Simulation summary

[rev-vdW-DF2] surface reaction Al(CH3)3Cl* + Ti(CH3)Cl2* → Ti(CH3)2Cl2* + Al(CH3)2Cl* on the Al-terminated γ-TiAl(110) surface (remark: the saddle is only one stage's, and another may be higher; DFT didn't follow the whole path): Al-C bond length in the transition state (breaking bond) = 2.49 Å, C-Ti bond length in the transition state (forming bond) = 3.18 Å, absolute value of the transition-state imaginary frequency, frozen slab = 42 1/cm, net Bader charge of the adsorbate at the transition state = -1.93 e, change in forward activation energy on including zero-point energy = -0.02 eV
[rev-vdW-DF2] AlH(CH3)2Cl* + RuCl3* → Ru(CH3)Cl3* + AlH(CH3)Cl* step on the (100) surface of RuAl with Al termination (remark: the barrier may be too low, as DFT didn't follow the whole path): Al-C bond length in the transition state (breaking bond) = 3.03 Å, C-Ru bond length in the transition state (forming bond) = 2.13 Å, absolute value of the transition-state imaginary frequency, frozen slab = 90 1/cm, net Bader charge of the adsorbate at the transition state = -2.49 e, change in forward activation energy on including zero-point energy = 0.06 eV
[rev-vdW-DF2] elementary step Al(CH2CHCH2)(CH3)* → Al(CH3)* + CH2CHCH2* on CoAl(110) with mixed Al/Co termination: Al-C bond length in the transition state (breaking bond) = 3.43 Å, absolute value of the transition-state imaginary frequency, frozen slab = 47 1/cm, net Bader charge of the adsorbate at the transition state = 0.42 e, change in forward activation energy on including zero-point energy = -0.03 eV
[rev-vdW-DF2] reaction Al(EtCp)(CH3)* → Al(EtCp)* + CH3* on Al/Ir-terminated IrAl(110) (remark: close to its periodic image, so may depend on the cell's size; a lower path, on which other bonds change too, may exist; a much lower path may exist): Al-C bond length in the transition state (breaking bond) = 3.58 Å, absolute value of the transition-state imaginary frequency, frozen slab = 142 1/cm, net Bader charge of the adsorbate at the transition state = 0.20 e, change in forward activation energy on including zero-point energy = -0.06 eV
[rev-vdW-DF2] the reaction Al(CH2CHCH2)(N(CH3)2)2* → Al(N(CH3)2)2* + CH2CHCH2* on Al/Rh-terminated RhAl(110): Al-C bond length in the transition state (breaking bond) = 2.52 Å, absolute value of the transition-state imaginary frequency, frozen slab = 116 1/cm, net Bader charge of the adsorbate at the transition state = -0.32 e, change in forward activation energy on including zero-point energy = -0.06 eV
[rev-vdW-DF2] the reaction Al(CH2CHCH2)(CH3)2* → Al(CH3)2* + CH2CHCH2* on Al/Ni-terminated NiAl(110) (remark: the saddle has no imaginary mode on a rigid slab): Al-C bond length in the transition state (breaking bond) = 2.34 Å, net Bader charge of the adsorbate at the transition state = -0.11 e, change in forward activation energy on including zero-point energy = -0.01 eV
[rev-vdW-DF2] Al(CH3)* → Al* + CH3* on Ru(10-15): Al-C bond length in the transition state (breaking bond) = 2.52 Å, absolute value of the transition-state imaginary frequency, frozen slab = 108 1/cm, net Bader charge of the adsorbate at the transition state = 0.97 e, change in forward activation energy on including zero-point energy = -0.03 eV
[rev-vdW-DF2] elementary step Al(CH3CH(CH2)CH3)I* → CH3CH(CH2)CH3* + AlI* on Al3Ta(110) (Al termination): Al-C bond length in the transition state (breaking bond) = 2.80 Å, absolute value of the transition-state imaginary frequency, frozen slab = 55 1/cm, net Bader charge of the adsorbate at the transition state = -0.68 e, change in forward activation energy on including zero-point energy = -0.02 eV
[rev-vdW-DF2] Al(CH3)Cl2(a) → AlCl2(a) + CH3(a), θ-CuAl2(001), Al termination: Al-C bond length in the transition state (breaking bond) = 2.71 Å, absolute value of the transition-state imaginary frequency, frozen slab = 109 1/cm, net Bader charge of the adsorbate at the transition state = -0.75 e, change in forward activation energy on including zero-point energy = -0.01 eV
[rev-vdW-DF2] reaction Al(MeCp)(CH3)2* → Al(CH3)2* + (MeCp)* on Al/Sc-terminated Al3Sc(111): Al-C bond length in the transition state (breaking bond) = 3.22 Å, absolute value of the transition-state imaginary frequency, frozen slab = 31 1/cm, net Bader charge of the adsorbate at the transition state = -0.77 e, change in forward activation energy on including zero-point energy = 0.00 eV
[rev-vdW-DF2] AlH2(CH3)* → AlH2* + CH3* on Al-terminated Al3Ti(110): Al-C bond length in the transition state (breaking bond) = 2.27 Å, absolute value of the transition-state imaginary frequency, frozen slab = 82 1/cm, net Bader charge of the adsorbate at the transition state = -1.03 e, change in forward activation energy on including zero-point energy = -0.05 eV
[rev-vdW-DF2] Al(CH3)2* → Al(CH3)* + CH3* on Rh(211): Al-C bond length in the transition state (breaking bond) = 2.67 Å, absolute value of the transition-state imaginary frequency, frozen slab = 96 1/cm, net Bader charge of the adsorbate at the transition state = 1.20 e, change in forward activation energy on including zero-point energy = -0.02 eV